Simulation summary

HSE06 run on MgMo3S4 (P-1), Ca substituting for Mg, 1 in 4 finished: theoretical widest gap near the Fermi level = 1.873 eV, theoretical gap between filled and empty levels = 1.873 eV
HSE06 run on La₃Y₂ScO₉ (Cm) finished: theoretical widest gap near the Fermi level = 5.281 eV, theoretical gap between filled and empty levels = 5.281 eV
HSE06 run on Hf₃SiO₈ (P4̄3m), Sb substituting for Si, 1/4 substitution finished: theoretical widest gap near the Fermi level = 3.305 eV, theoretical gap between filled and empty levels = 1.335 eV, net spin moment of the cell = 1 μB, largest spin moment on one atom = 0.209 μB
HSE06 run on Cu₂HgSiS₄ (Pmn2₁), Cr substituting for Si, 1/4 substitution finished: theoretical widest gap near the Fermi level = 1.203 eV, theoretical gap between filled and empty levels = 1.203 eV, net spin moment of the cell = 2 μB, largest spin moment on one atom = 2.320 μB